We ran HSE06+D3(BJ) on a neutral missing Se atom (site 7 of 7) in trigonal Hf3Ta2S3Se7 in P3m1 (pure-element reservoirs, 45-atom supercell) (remark: doubtful: it includes the strain energy of another functional's geometry) and found that its formation energy is 4.36 eV. When a neutral Ge vacancy in Ba9Ge4O in C2/m (28-atom cell, from the pure elements) is calculated with SevenNet-0 (machine-learned potential), the formation energy is 1.35 eV. When a neutral Se-on-Sn antisite in Sc4SnC2Se in P-6m2 (32-atom cell, from the pure elements) is calculated with TM (remark: doubtful: it includes the strain energy of another functional's geometry), the formation energy is -0.61 eV. When neutral interstitial H in monoclinic RbH4VO2F4 in C2/c (pure-element reservoirs, 24-atom supercell) is calculated with r2SCAN+D3(BJ), the formation energy is 1.53 eV. We ran r2SCAN+D3(BJ)-ATM on a neutral N interstitial in Y4PdGa12 in Im-3m (34-atom cell, from the pure elements) (remark: doubtful) and found that its formation energy is 0.60 eV. When a neutral C interstitial in Hf3C2Sb in P63/mmc (36-atom cell, from the pure elements) is calculated with MS0 (remark: doubtful: it includes the strain energy of another functional's geometry), the formation energy is 2.17 eV. We ran r2SCAN on a neutral O vacancy (next to 1 Al and 1 V) in AlVO4 in Pnc2 (24-atom cell, from the pure elements) and found that its formation energy is 4.27 eV. We ran r2SCAN on a neutral missing Ta atom (next to 7 Ta and 7 W) in orthorhombic Ta7W5 in Cmmm (24-atom cell, W-rich growth conditions) and found that its formation energy is 4.15 eV. When a neutral Te vacancy (site 4 of 6) in Cd4Zn3SeTe6 in R3m (42-atom cell, from the pure elements) is calculated with r2SCAN+D4, the formation energy is 2.65 eV. We ran HSE06 on a neutral missing P atom (site 2 of 2) in rhombohedral Zr4P3S in R-3m (pure-element reservoirs, 32-atom supercell) (remark: doubtful: it includes the strain energy of another functional's geometry) and found that its formation energy is 3.36 eV. When a neutral La-on-Zn antisite in orthorhombic La3Zn2Ga in Cmmm (pure-element reservoirs, 24-atom supercell) is calculated with r2SCAN, the formation energy is 1.03 eV. When a neutral missing O atom (next to 4 La) in rhombohedral La6TaO12 in R-3 (pure-element reservoirs, 38-atom supercell) is calculated with r2SCAN, the formation energy is -0.39 eV. We ran SevenNet-l3i5 (machine-learned potential) on neutral interstitial O in oxide argyrodite Li6PO5Br (pure-element reservoirs, 52-atom supercell) and found that its formation energy is 2.97 eV. When a neutral H interstitial defect in monoclinic NiB in C2/c (32-atom cell, B-rich growth conditions) is calculated with HSE06 (remark: doubtful: it includes the strain energy of another functional's geometry), the formation energy is 1.08 eV. When a neutral Se vacancy (6-fold site) in Ca6YSe8 in Fm-3m (30-atom cell, from the pure elements) is calculated with HSE06 (remark: doubtful: it includes the strain energy of another functional's geometry), the formation energy is 0.94 eV. We ran HSE06 on a neutral missing Ni atom (next to 5 Ni and 7 Pt) in monoclinic Pt7Ni5 in P2/m (24-atom cell, Pt-rich growth conditions) (remark: doubtful: it includes the strain energy of another functional's geometry) and found that its formation energy is 1.14 eV. We ran r2SCAN+D3(BJ) on a neutral Hf vacancy (next to 3 Se and 3 Te) in a sheet of HfSeTe (27-atom cell, from the pure elements) and found that its formation energy is 5.68 eV. We ran PBEsol on a neutral missing Si atom (site 4 of 5) in trigonal MoSi5C6 in P3m1 (pure-element reservoirs, 48-atom supercell) and found that its formation energy is 6.87 eV. When a neutral Hg vacancy (site 1 of 2) in Cd3Hg2Te5 in Cm (30-atom cell, from the pure elements) is calculated with r2SCAN (remark: doubtful), the formation energy is 1.87 eV. We ran HSE06 on a neutral missing Ga atom (4-fold site) in hexagonal SrRh4Ga6 in P-6m2 (pure-element reservoirs, 33-atom supercell) (remark: doubtful: it includes the strain energy of another functional's geometry) and found that its formation energy is 1.83 eV. When a neutral B interstitial defect in trigonal EuMn2As2 in P-3m1 (pure-element reservoirs, 30-atom supercell) is calculated with PBEsol, the formation energy is 0.38 eV. We ran LDA on a neutral missing Pt atom in tetragonal Pt2CuZn in P4/mmm (pure-element reservoirs, 32-atom supercell) and found that its formation energy is 1.74 eV. We ran HSE06 on a neutral O interstitial in La6CO5 in C2/m (36-atom cell, from the pure elements) (remark: doubtful: it includes the strain energy of another functional's geometry) and found that its formation energy is -4.01 eV. When a neutral missing Al atom (12-fold site) in tetragonal TiIrAl5 in P4/mmm (pure-element reservoirs, 28-atom supercell) is calculated with PBEsol, the formation energy is 1.61 eV.